SrLa3Cu4O12 (space group Im-3) was studied in DFT-r2SCAN, where its formation energy per atom equals -2.10 eV/atom.
As<sub>2</sub>CuISb<sub>2</sub> (space group #2) was studied in DFT-HSE06, where its calculated minimum direct energy gap equals 0.46 eV.
Within DFT-PBE, MnNRh<sub>2</sub> (space group #139) is found to have a magnetic moment per atom of 0.55 μ_B/atom.
Within DFT-r2SCAN, BBeCo<sub>3</sub>Zr (space group #191) is found to have a density of 7.40 g/cm³, a decomposition energy (negative if stable) of 29 meV atom⁻¹, an E<sub>coh</sub> of 5.35 eV/atom and a density of states at the Fermi level of 0.45 per eV per atom.